Calculated properties

Within r²SCAN, InTlHo (Cmmm) is found to have a formation energy of -0.46 eV/atom.
A (101)-oriented surface of In2CuLiSe4 (I-4) was studied in r²SCAN, where its specific surface energy equals 0.43 J/m².